DFT results

## Be4 S3 Se1 Te6 Zn6 (space group Pm, No. 6)
GGA-PBE results
mean distance from Se to its nearest neighbour: 2.215 Å
mean distance from S to its nearest neighbour: 2.082 Å